First-principles data

Al₃TaZr₄ [#140] by DFT-r2SCAN -> magnetization M 0.00 μ_B/atom
Ti₂NH [#156], (10-11) surface by DFT-r2SCAN -> surface energy σ 1.80 J/m2
Rb₂TeS₄ [#12] by r2SCAN+rVV10 -> E_f -0.76 eV atom⁻¹
Ta6Cu8Be15 [Fm-3m], (110) surface by DFT-r2SCAN -> surface energy σ 2.85 J/m2